First-principles data

Within GGA-PBEsol, ScAl2N3 (#186) (sheared by +3.38% between the [1-100] and [11-20] axes) is found to have a calculated energy band gap of 3.2 eV.

YFeNi4Se8 (F-43m) (at 3 GPa) was studied in GGA-PBEsol, where its net magnetic moment μ equals 0.0 μ_B/atom.